Computed values

zinc-blende InP in F-43m, Y on In's site, in its lowest form at each charge by DD-r2SCAN => principal value of the isotropic elastic dipole tensor, P, for q = 0 (positive = expansive) 5.1 eV
zinc-blende GaP in F-43m, Au on Ga's site, in its lowest form at each charge by HSE (remark: not checked against measurements) => triply degenerate eigenvalue of the elastic dipole tensor (q = -2, E$_{F}$ = E$_{v}$, > 0 for dilatation of the crystal) 1.9 eV
rock-salt tantalum carbide, phosphorus on the tantalum site by RPBE (remark: not checked against measurements) => principal value of the isotropic elastic dipole tensor, P (positive = expansive) -6.0 eV
magnesium oxide, interstitial beryllium atom, in the lowest-lying minimum on its diffusion path by GGA-PBEsol (remark: not checked against measurements) => triply degenerate eigenvalue of the elastic dipole tensor (q = +2, E$_{F}$ = E$_{v}$, > 0 for dilatation of the crystal) 11.8 eV
BN in F-43m, C on B's site next to S on N's site, in its lowest form at each charge by HSE (remark: the pair may not be bound; not checked against measurements) => triply degenerate eigenvalue of the elastic dipole tensor (q = +2, E$_{F}$ = E$_{v}$, > 0 for dilatation of the crystal) 20.9 eV